First-principles data

Ag2 Au1 Pt1 (#25) was studied in DFT-LDA, where its DOS within ~0.4 eV of EF equals 0.392 states/eV per atom. Within r2SCAN+D3(BJ), Al15 Au32 Ge1 (#139) is found to have a DOS within ~0.4 eV of EF of 0.225 states/eV per atom. Neutral V(Sn) (next to 3 C and 1 Si) in C1 Si7 Sn2 (#160) (40-atom cell) was studied in r2SCAN meta-GGA, where its DOS within ~0.4 eV of EF equals 0.164 states/eV per atom. Within MS-PBEl, luberoite (Pt5Se4) is found to have a DOS within ~0.4 eV of EF of 0.315 states/eV per atom. Neutral V(Zr) in Nb2 Pd1 Zr2 (#139) (25-atom cell) was studied in rSCAN, where its DOS within ~0.4 eV of EF equals 0.903 states/eV per atom. Neutral V(C) (site 1 of 3) in C4 O1 Zr8 (#115) (26-atom cell) was studied in r2SCAN+rVV10, where its DOS within ~0.4 eV of EF equals 0.522 states/eV per atom. Within DFT (PBEsol), neutral In(Rh) in In1 Mn1 Rh2 (#123) (under -1% of biaxial strain in the (001) plane, 32-atom cell) is found to have a DOS within ~0.4 eV of EF of 0.547 states/eV per atom, a spin polarization ratio near the Fermi energy of 42.50 %, a net magnetic moment of the simulation cell (spin only) of 34.52 μB and a maximum site-projected spin moment of 3.624 μB. Ag2 In3 Sn3 (#21) was studied in HSE06 hybrid DFT, where its DOS within ~0.4 eV of EF equals 0.344 states/eV per atom. Within DFT (PBEsol), Al4 Cu3 Pt1 (#229) is found to have a DOS within ~0.4 eV of EF of 0.227 states/eV per atom. CaY3Zr2N6 (C2/m) was studied in DFT-LDA, where its DOS within ~0.4 eV of EF equals 0.144 states/eV per atom. Within HSEsol, platinum digermanide (#58) is found to have a DOS within ~0.4 eV of EF of 0.297 states/eV per atom. Within HSE06 hybrid DFT, Pt(Ti) in Ba2 Nb1 O6 Ti1 (#225) (1 in 4) (remark: doubtful: a missing or small moment may come from starting with too little spin, or none) is found to have a DOS within ~0.4 eV of EF of 0.162 states/eV per atom.